{"compound": "α-quartz SiO2", "space_group": "P3221", "system": "Al on Si's site next to interstitial F, charge -1, spin 1/2, about C1 symmetry, nucleus: F with 1 Si at 1.75 Å and 1 O at 1.99 Å, part of the defect, 1.99 Å from the atom with the most spin", "method": "hybrid DFT (HSE06)", "remark": "in a test radical the isotropic part was over 25% off the all-electron value", "smallest-magnitude ¹⁹F HFC tensor principal component [MHz]": -183, "¹⁹F principal hyperfine coupling constant (intermediate in magnitude) [MHz]": -187, "principal fluorine-19 hyperfine coupling of greatest magnitude [MHz]": 1286, "core-polarisation correction to a_iso(¹⁹F) [MHz]": -348}
{"compound": "melt-quenched amorphous InGaZnO₄ (quench rate 270 K/ps)", "system": "In atom (bonded to 5 O; 3.11 Å from the defect) at an O vacancy holding one H (charge +1; as H on metal; the missing O was bonded to 2 In and 1 Ga; nearest metals Ga at 1.9 Å, In at 2.3 Å, In at 2.6 Å, Zn at 2.8 Å and In at 3.1 Å)", "method": "HSE06 on r2SCAN geometries", "remark": "such values missed their lab check, which had only other elements; a learned potential made the glass; the sign means little, as η is near 1", "¹¹⁵In quadrupolar coupling constant C_Q [MHz]": 439}